First-principles data

## Y₃Mg₃PdPtCu [P6̄, No. 174]
r²SCAN results
average volume per atom: 21.3 Å^3/atom

## ScMn₆Ge₆ [P6/mmm, No. 191]
r²SCAN results
bulk modulus B: 139 GPa

## Ca3CuAu6Ge4 [Imm2]
r²SCAN results
bulk modulus B: 86 GPa

## Pd4Cu5Sb [P-1]
r²SCAN results
Fermi-level density of states: 0.28 per eV per atom

## FeCo₂Ga₄ [I4/mmm, No. 139]
r2SCAN with spin–orbit coupling results
magnetic anisotropy constant K: 0.82 MJ/m³
magnetic anisotropy ΔE: 0.16 meV per magnetic atom

## Pb₂FeO₂BrCl [Cm, No. 8]
r2SCAN+U+rVV10 results
b-axis hole mass m_h,b: 6.7 mₑ

## NiTiTeO6 [P-31c]
r2SCAN+U results
magnetic moment per atom: 0.00 μ_B/atom

## FeNi4Rh [Amm2]
r²SCAN results
11 component of the elastic stiffness tensor in Voigt notation: 394 GPa
12 component of the elastic stiffness tensor in Voigt notation: 137 GPa
13 component of the elastic stiffness tensor in Voigt notation: 134 GPa
22 component of the elastic stiffness tensor in Voigt notation: 353 GPa
23 component of the elastic stiffness tensor in Voigt notation: 173 GPa
33 component of the elastic stiffness tensor in Voigt notation: 347 GPa

## Zr₆AuSb₂ [P6̄2m, No. 189], 121Sb Mössbauer spectroscopy
r²SCAN results
Sb Mössbauer isomer shift with respect to InSb: 2.18 mm/s
Sb quadrupole interaction eQV_zz: -1.48 mm/s
main component V_zz of the EFG tensor at Sb: 3.38 ×10²¹ V/m²
asymmetry parameter of the electric field gradient at Sb: 0.00

## CrMn₅Co₆ [Immm, No. 71]
r²SCAN results
μ_0M: 1.86 T
electron spin polarisation at ε_F: 43 %

## Pr₃OsI₃ [P2₁/m, No. 11]
r2SCAN+rVV10 results
44 component of the elastic stiffness tensor in Voigt notation: 13.3 GPa
55 component of the elastic stiffness tensor in Voigt notation: 11.8 GPa
66 component of the elastic stiffness tensor in Voigt notation: 19.4 GPa
15 component of the elastic stiffness tensor in Voigt notation: -2.5 GPa
25 component of the elastic stiffness tensor in Voigt notation: 0.1 GPa
35 component of the elastic stiffness tensor in Voigt notation: -2.3 GPa

## Y₃Ag₄InS₈ [R3̄m, No. 166]
r2SCAN+rVV10 results
avg. Bader vol. (Ag): 18.5 Å3
avg. Bader vol. (Y): 14.2 Å3
avg. Bader vol. (In): 15.5 Å3
avg. Bader vol. (S): 25.1 Å3

## ZrCoIr [Imma]
r²SCAN results
log-log slope of magnetic moment versus volume: 1.23
bulk modulus: 208 GPa

## C₄H₉N₄Sb [P1̄, No. 2]
r2SCAN+rVV10 results
computed smallest valence-to-conduction band separation at the same k-point: 2.81 eV
computed E_g^SOC: 2.71 eV

## C9H10BF4NO2 [P-1]
r2SCAN+rVV10 results
energy separation between the two highest valence bands: 0.26 eV

## Sr2ZrNbO6 [Fm-3m]
r²SCAN results
formation energy from the elements: -3.29 eV/atom